Crystal	Symmetry	Case	measured	Functional	Remark	Result
Mo4SeS3Te4	-	Ta substituting for Mo (next to 2 S, 1 Se and 3 Te) in a sheet, 1 in 16	-	DFT (LDA)	doubtful: the moment doesn't fit the electron count, so bands are partly filled on this k-mesh	M_tot per cell 0.876 μ_B; largest on-site spin moment 0.091 μ_B
Pt2Nb	No. 71	(010) surface plane, 9.9 Å film	-	DFT-PBEsol	-	electronic density of states near the Fermi level (within about 0.2 eV) 0.872 states/eV per atom
C40 NbSi2	No. 180	(0001) surface plane, 10.9 Å film	NbSi2 (P6222): work function 4.18 eV (298 K)	DFT (LDA)	-	E_vac − EF 4.31 eV
willemite-II Si3N4	-	neutral N vacancy, 28-atom cell, Si-rich	-	DFT-PBE	doubtful: it includes the strain energy of another functional's geometry	defect formation energy 3.47 eV
stishovite (SiO2)	No. 136	(001) surface plane, 5.4 Å film	-	DFT-PBEsol	-	mean nearest-neighbor separation 1.675 Å; slab thickness between the outermost nuclei 5.792 Å; min. internuclear distance 1.674 Å
ZnHgCdTe3	No. 44	neutral Cd vacancy, 30-atom cell, from the pure elements	-	PET-OMAD-S (machine-learned potential)	-	defect formation energy 2.01 eV
SbAs7	No. 6	substitutional P impurity at the As site (site 7 of 7), 1 in 28	-	PBE+D3(BJ)	-	energy of substitution 0.17 eV
Pd4TeSe3S4	P1	-	-	DFT-PBEsol	-	E_f -0.29 eV per atom